* InCuSc (No. 194): MACE-MPA-0 (machine-learned potential) bulk modulus B0 75 GPa
* FeMnB2 (No. 38): MACE-MPA-0 (machine-learned potential) bulk modulus B0 210 GPa
* PbSi6C7 (No. 160): PBEsol bulk modulus B0 197 GPa
* ZnHgS2 (Pmn21): PET-OMAD-S (machine-learned potential) bulk modulus B0 57 GPa
* NiLuAs (No. 194): PBEsol bulk modulus B0 124 GPa
* Hf2WSb (P4/mmm): PET-OMat-S (machine-learned potential) bulk modulus B0 138 GPa
* SnGePb4 (No. 156): HSE06 bulk modulus B0 34 GPa
* PtPdCa2Ge6 (No. 38): PET-OMat-S (machine-learned potential) bulk modulus B0 75 GPa
* YNi4Al (Cmmm): PET-OMat-S (machine-learned potential) bulk modulus B0 140 GPa
* In2AgCuS4 (No. 82): PET-OMAD-S (machine-learned potential) bulk modulus B0 67 GPa
* CaSrCl2Br2 (No. 2): PBEsol bulk modulus B0 24 GPa
* Rh7Ti (No. 225): HSEsol bulk modulus B0 302 GPa
* TaIrGa5 (P4/mmm): PET-OMat-S (machine-learned potential) bulk modulus B0 125 GPa
* GaSeBr (P21/m): SevenNet-0+D3(BJ) (machine-learned potential) (remark: doubtful: it relaxed to a cell whose proportions differ from the given one's by over 8%) bulk modulus B0 15 GPa
* NbMoGe2 (Imm2): PET-OMat-S (machine-learned potential) bulk modulus B0 150 GPa
* PbSi5C6 (No. 157): PET-MAD-S 1.6 (machine-learned potential) bulk modulus B0 200 GPa